Simulation summary

Task: estimate the PET-OMat-S (machine-learned potential) result for Sn substituting for Pt in 1T-PtSe2 [P-3m1] (1 in 9) (remark: doubtful: it includes the strain energy of another functional's geometry).
Answer: substitution energy E$_{sub}$ 0.25 eV

Q: What does DFT-LDA give for FeCoNiAl [F-43m]?
A: The DOS near E$_F$ (about ±0.4 eV) is 1.054 states/eV per atom, the spin polarisation in the vicinity of the Fermi level is -58.22 % and the highest spin magnetic moment among all atomic sites is 2.608 Bohr magnetons.